Calculated properties

Task: estimate the r2SCAN result for infinite-layer NdNiO₂.
Answer: shear elastic modulus 81 GPa and Young modulus 211 GPa